DFT results

* K2TiO3 (space group Cmcm), Tm on K's site: r2SCAN with HSE06 band edges (remark: further charges may be stable) unpaired electrons outside 4f shells (charge 0) 2
* GdScO3 (space group R-3): r2SCAN + spin-orbit coupling magnetic anisotropy constant 0.21 MJ/m³, magnetic anisotropy energy 0.087 meV per magnetic atom
* ZrCuSiAs (space group P4/nmm), holes: r2SCAN + spin-orbit coupling (remark: The undoped crystal's own electrons and holes change the coefficient by 10 μV/K or more up to 10²¹ per cm³ at 300 K, up to 10²¹ at 600 K and up to 10²¹ at 900 K, and the second set's often at heavier doping and lower temperature too. Those values, of which some even have their sign reversed, hang on the overlap, and on giving electrons and holes the same relaxation time. r2SCAN can close a real gap. HSE06 gives these bands no gap) Seebeck coefficient at 300 K (doping 1e+18 per cm³) -6 μV/K, Seebeck coefficient at 300 K (doping 1e+20 per cm³) -7 μV/K
* Y2AuAl intermetallic (space group #38): r2SCAN field gradient Vzz (Au) 32.5 ×10²¹ V/m², field gradient's asymmetry (Au) 0.03, quadrupole coupling size (Au) 430 MHz, highest NQR line (Au) 215 MHz